First-principles data

We ran r²SCAN on Cr7Fe [R-3m] and found that its density of states N(E) averaged over approximately E_F ± 0.4 eV is 0.766 states/eV per atom, its spin polarisation of the electronic states near the Fermi level is 20.45 % and its maximum spin magnetic moment on a single atom is 2.254 μ_B.
When V substituting for Mo (next to 6 Mo and 2 Nb) in NbW3Mo8 [Cmmm] (4.17% V) is calculated with r²SCAN (remark: doubtful), the density of states N(E) averaged over approximately E_F ± 0.4 eV is 0.479 states/eV per atom.
We ran r²SCAN on the Cr(Mo) defect (site 1 of 3) in Mo3SnS7Te [P3m1] (1 of 9 replaced) and found that its density of states N(E) averaged over approximately E_F ± 0.4 eV is 0.120 states/eV per atom, its total spin moment per cell is 0.021 μ_B and its maximum spin magnetic moment on a single atom is 1.899 μ_B.
We ran r²SCAN+D3(BJ) on Ti3VC2P2 [P3m1] and found that its density of states N(E) averaged over approximately E_F ± 0.4 eV is 0.430 states/eV per atom.
We ran r²SCAN-L on the neutral In(Mg) defect in SrMg2In9 [P4/mmm] (supercell of 24 atoms) and found that its density of states N(E) averaged over approximately E_F ± 0.4 eV is 0.443 states/eV per atom.
When the neutral Pt(Nb) defect in Nb2PtPd9 [P4/mmm] (supercell of 24 atoms) is calculated with r²SCAN+SOC, the density of states N(E) averaged over approximately E_F ± 0.4 eV is 0.652 states/eV per atom.
We ran PBEsol on the neutral V(Y) defect in Y2Sn3Sb [I41/amd] (supercell of 24 atoms) and found that its density of states N(E) averaged over approximately E_F ± 0.4 eV is 0.480 states/eV per atom.
We ran r²SCAN+D3(BJ) on Cs4PtO4 [I4/m] and found that its density of states N(E) averaged over approximately E_F ± 0.4 eV is 0.731 states/eV per atom.